Simulation summary

At the HSE06 ΔSCF on r2SCAN+rVV10 geometries level, a surface Hf atom (bonded to 6 O, and to Cl of the adsorbate; 1.9 Å below the adsorbate-free surface's top heavy atom; one of 2 alike) beside intact adsorbed SnCl4 on hydroxylated ($\bar{1}$11) face of monoclinic-phase HfO$_{2}$ bearing 2.3 terminal and 2.3 bridging OH groups per square nanometer (surface coverage 0.76 nm⁻²) (remark: its lab check passed, but had no case like this; its calibration, in a metal, may not carry over; a bond of the surface opens; less sure for a transition metal in a compound) shows a core-level Hf 4f7/2 binding energy (from the vacuum level of the adsorbate-free surface, calibrated to one measured line) of 21.32 eV.